First-principles data

Formula & System & Theory & Remark & Result \\
\hline
gaseous SnCl3(NEtMe) & name: trichloro(ethylmethylamido)tin & binary-encounter-Bethe (BEB) theory on Hartree-Fock orbitals with an ωB97M-V threshold & not checked against measurements & maximum total EI cross section 21.8 Å²; electron energy at which the ionization cross section peaks 73 eV \\
zincite (zinc(II) oxide) & copper–hydrogen defect pair (Cu(Zn)–H(i)), charge 0, atom: O with 3 Zn at 1.94 Å and 1 Cu at 2.28 Å, 2.3 Å from the defect & HSE06 ΔSCF on r²SCAN geometries & such values missed their lab check & O 1s core-level shift relative to the perfect crystal -0.65 eV \\
aqueous reaction with reactants H2O2 and GeF(GeH3)3 and products H2O and GeF(GeH3)2(OGeH3) & 1 M in pure H2O, no dissociation, no explicit solvent waters & ωB97M-V/C-PCM//B3LYP-D4 & checked against only a few measurements & reaction free energy at 25 °C -361.5 kJ mol⁻¹ \\
the gas-phase dissociation isoprene → CH3CCH2 + C2H3 & parent molecule: 2-methyl-1,3-butadiene & B2GP-PLYP-D3(BJ)//ωB97X-D3(BJ) & not checked against measurements & bond dissociation energy (BDE) at 0 K 4.77 eV \\